Calculated properties

HSE06-D3(BJ)//r2SCAN+rVV10 run on amorphous SiO2 with 4.1 OH per nm², reaction CF3COOH → O2CCF3* + H* (opening one of the surface's Si-O bonds), 1.45 nm² cell (remark: r2SCAN+rVV10 missed its lab check on barriers; a lower path may exist; one patch of a glass that a learned potential made; the slab has a lower form) finished: barrier height measured from the adsorbed state = 1.54 eV, ETS − E(separated reactants) = 0.57 eV
r2SCAN+rVV10 run on Si(111), with one H on each top Si atom, etch step (*Si)3SiH + H2O(g) → (*Si)2SiH(OH) + *SiH (H2O breaking the Si-Si back bond), 1.15 nm² cell (remark: this method missed its lab check on barriers) finished: barrier height measured from the adsorbed state = 1.76 eV, transition-state energy vs. reactants at infinite separation = 1.65 eV, activation energy of the reverse reaction = 1.56 eV, overall activation barrier (maximum energy increase from any state to a subsequent one) = 1.76 eV
rev-vdW-DF2//r2SCAN+rVV10 run on amorphous Ta2O5 with 4.7 OH groups per square nanometer, reaction O-Hf(NEtMe)3* + H2O → O-Hf(NEtMe)2(OH)* + HNEtMe (co-reactant's ligand exchange; following O-H* + Hf(NEtMe)4 → O-Hf(NEtMe)3* + HNEtMe; the grafted Hf is bonded to one O and one OH of the surface), 1.27 nm² cell (remark: r2SCAN+rVV10 missed its lab check on barriers; a barrierless path may exist; a higher saddle may lie on the way; one patch of a glass that a learned potential made) finished: ΔE‡ (from the adsorbed state) = 0.76 eV, saddle-point energy relative to the separated reactants = -0.06 eV, reverse reaction barrier relative to the adsorbed product state = 0.92 eV, overall reaction barrier, maximum energy rise from any state to a subsequent state, including product desorption = 0.84 eV
r2SCAN+rVV10 run on clean Si(001)-(2×1) apart from the reaction site, reaction SiH2Cl* → SiHCl* + H* (decomposition of an adsorbed fragment; the group's H moves to a surface Si atom that is three or more bonds from its site, and its Si atom bonds to a surface Si atom that is two bonds from its site) at the two atoms of one dimer (Ge-SiH2Cl and Ge-Cl), 2.36 nm² cell (remark: this method missed its lab check on barriers; a lower path may exist; other bonds change too) finished: activation barrier = 1.51 eV, activation energy of the reverse reaction = 2.42 eV
HSE06-D3(BJ)//r2SCAN+rVV10 run on β-Si3N4(0001) (NH2: 6.0 nm⁻², NH: 6.0 nm⁻²), etch step (*N)2(*NH)SnF + HF(g) + H2O(g) → (*N)2SnF2···*NH2 + H2O(g) (HF adding across the Sn-N back bond (to *NH), with H2O as the proton's relay; Sn in place of the reacting Si atom), 1.50 nm² cell (remark: r2SCAN+rVV10 missed its lab check on barriers; a lower path may exist) finished: barrier height ΔE‡ above the adsorbed pre-reaction complex = 1.14 eV, relative TS energy (separated reactants = 0) = -0.14 eV, activation energy of the reverse reaction starting from the adsorbed products = 1.38 eV
r2SCAN+rVV10 run on clean Ir(111), reaction Cu(acac)2 → Cu(acac)* + acac* (dissociative adsorption), 1.02 nm² cell (remark: this method missed its lab check on barriers; a higher saddle may lie on the way; a lower path may exist; crowded by its periodic images; the saddle covers only a later part of the step) finished: barrier height with respect to the start of the path = 0.09 eV, saddle-point energy relative to the separated reactants = -2.59 eV, activation energy of the reverse reaction = 0.20 eV, effective energy barrier (largest climb from any state to any later state on the path) = 0.09 eV
r2SCAN+rVV10 run on LaF3(0001), ligand transfer F* + Sn(acac)2 → acac* + SnF(acac), which hands acac to a top La atom (originally bonded to 9 F), 1.33 nm² cell (remark: this method missed its lab check on barriers; a higher saddle may lie on the way; a lower path may exist; the saddle covers only a later part of the step) finished: barrier height measured from the adsorbed state = 0.68 eV, transition-state energy vs. reactants at infinite separation = -0.84 eV
RPBE//r2SCAN+rVV10 run on Cu(100) with 1.0 I per nm² on its terrace, etch step *CuI + *I → CuI2(g) (the Cu is an adatom, and takes I from the terrace), 1.01 nm² cell (remark: not checked against measurements; a higher saddle may lie on the way) finished: activation barrier = 0.12 eV, activation energy of the reverse reaction, measured from the adsorbed products = 0.03 eV
rev-vdW-DF2//r2SCAN+rVV10 run on otherwise H-covered Si(001) with a (2×1) reconstruction, reaction Si2H6(g) → SiH3* + SiH3* (dissociative adsorption; SiH3 goes to the Si atom and SiH3 to the Sn atom) at the two atoms of one dimer (bare Si and bare Sn), 2.36 nm² cell (remark: r2SCAN+rVV10 missed its lab check on barriers; one fragment hasn't reached its own site) finished: ΔE‡ (from the adsorbed state) = 0.42 eV, saddle-point energy relative to the separated reactants = -0.08 eV, effective energy barrier (largest climb from any state to any later state on the path) = 0.42 eV
ωB97M-V//r2SCAN+rVV10 run on amorphous HfO2 surface bearing 6.7 OH groups per nm², reaction SnCl4 → SnCl3* + Cl*, 1.19 nm² cell (remark: r2SCAN+rVV10 missed its lab check on barriers; one patch of a glass that a learned potential made) finished: barrier height measured from the adsorbed state = 0.89 eV, ETS − E(separated reactants) = -1.29 eV
RPBE//r2SCAN+rVV10 run on otherwise H-saturated Ge(110), reaction SiH2Cl2(g) → SiH2Cl* + Cl* (dissociative adsorption) at two bonded surface atoms (bare Ge and bare Ge), 1.36 nm² cell (remark: r2SCAN+rVV10 missed its lab check on barriers) finished: ΔE‡ (from the adsorbed state) = 0.61 eV, saddle-point energy relative to the separated reactants = 0.84 eV, activation energy of the reverse reaction = 1.35 eV, effective energy barrier (largest climb from any state to any later state on the path) = 0.84 eV
rev-vdW-DF2//r2SCAN+rVV10 run on clean NiAl(110) surface, reaction Mo(CO)6 → Mo(CO)5* + CO*, 0.92 nm² cell (remark: r2SCAN+rVV10 missed its lab check on barriers) finished: barrier height measured from the adsorbed state = 0.01 eV, ETS − E(separated reactants) = -0.47 eV
HSE06-D3(BJ)//r2SCAN+rVV10 run on amorphous TiO2 surface bearing 4.1 OH groups per nm², reaction AcOH → OAc* + H* (by O-H scission; AcOH = acetic acid), 1.46 nm² cell (remark: r2SCAN+rVV10 missed its lab check on barriers; one patch of a glass that a learned potential made) finished: barrier height measured from the adsorbed state = 0.27 eV, ETS − E(separated reactants) = -1.06 eV
HSE06-D3(BJ)//r2SCAN+rVV10 run on clean GaN(0001)-2×2 with Ga adatoms, reaction PH3(g) → PH2* + H* (dissociative adsorption; PH2 goes to the Ga rest atom and H to the Ga adatom) at an adatom and the nearest rest atom (bare Ga and bare Ga), 1.05 nm² cell (remark: r2SCAN+rVV10 missed its lab check on barriers) finished: ΔE‡ (from the adsorbed state) = 0.76 eV, saddle-point energy relative to the separated reactants = -0.68 eV, activation energy of the reverse reaction = 1.15 eV
RPBE//r2SCAN+rVV10 run on bare tetragonal SrTiO3(001), TiO2-ended, etch step NF3(g) → F (on 1 Ti) + NF2 (on 1 Ti), where the NF2 is held only through its F, with no bond from its N to the surface (NF3 breaking its N-F bond), 1.21 nm² cell (remark: not checked against measurements; its electronic state is in doubt) finished: barrier height measured from the adsorbed state = 0.28 eV, transition-state energy vs. reactants at infinite separation = 0.37 eV, overall activation barrier (maximum energy increase from any state to a subsequent one) = 0.37 eV
optB88-vdW//r2SCAN+rVV10 run on clean TiN(100) surface, reaction SiMe(NMe2)3 → C7H20N3Si* + H* (by C-H scission, with the H going to the surface's N; SiMe(NMe2)3 = tris(dimethylamino)(methyl)silane), 1.16 nm² cell (remark: r2SCAN+rVV10 missed its lab check on barriers) finished: barrier height measured from the adsorbed state = 1.15 eV, ETS − E(separated reactants) = -0.10 eV
r2SCAN+rVV10 run on amorphous Al2O3 surface bearing 7.2 OH groups per nm², reaction O-H* + MoCl5 → O-MoCl4* + HCl at a full inhibitor layer of acetylacetone (enol) (bound by Hacac + OH* → C5H7O2* + H2O; 3.6 per nm²), 1.11 nm² cell (remark: not checked against measurements; a surface atom is drawn up, over an unknown barrier; an unconfirmed saddle; one patch of a glass that a learned potential made; the adsorbed precursor is ionized, so this holds only at about one per cell; the slab has a lower form) finished: barrier height measured from the adsorbed state = 1.97 eV
rev-vdW-DF2//r2SCAN+rVV10 run on amorphous AlOF, ligand transfer F* + AlCl(CH3)2 → Cl* + AlF(CH3)2, which hands Cl to a top Al atom (originally bonded to 4 F and 2 O), 1.39 nm² cell (remark: r2SCAN+rVV10 missed its lab check on barriers; a higher saddle may lie on the way; a lower path may exist; one site of one small amorphous model; the barrier may be largely the molecule's release from another site; the starting site has a lower form) finished: barrier height measured from the adsorbed state = 1.64 eV, transition-state energy vs. reactants at infinite separation = 0.25 eV, activation energy of the reverse reaction, measured from the adsorbed products = 1.80 eV, overall activation energy with desorption included, taken as the largest climb from any state to a later one = 1.80 eV
ωB97M-V//r2SCAN+rVV10 run on hydroxylated monoclinic ZrO2(-111), with 2.3 terminal OH, 2.3 bridging OH and 2.3 H2O per nm², reaction O-H* + Hf(NEtMe)4 → O-Hf(NEtMe)3* + HNEtMe (first ligand exchange), 1.33 nm² cell (remark: r2SCAN+rVV10 missed its lab check on barriers; a higher saddle may lie on the way; the saddle covers only a later part of the step) finished: barrier height with respect to the start of the path = 0.16 eV, saddle-point energy relative to the separated reactants = -1.74 eV, reverse reaction barrier relative to the adsorbed product state = 0.81 eV, overall reaction barrier, maximum energy rise from any state to a subsequent state, including product desorption = 0.64 eV
rev-vdW-DF2//r2SCAN+rVV10 run on hydrogen-covered 4H-SiC(0001), reaction Al(CH3)3(g) + H* → Al(CH3)2* + CH4(g) (exchange with a surface group; the two bonds swap partners) at a surface Si atom, 0.98 nm² cell (remark: not checked against measurements) finished: ΔE‡ (from the adsorbed state) = 1.54 eV, saddle-point energy relative to the separated reactants = 1.17 eV, reverse reaction barrier relative to the adsorbed product state = 1.62 eV, overall reaction barrier, maximum energy rise from any state to a subsequent state, including product desorption = 1.54 eV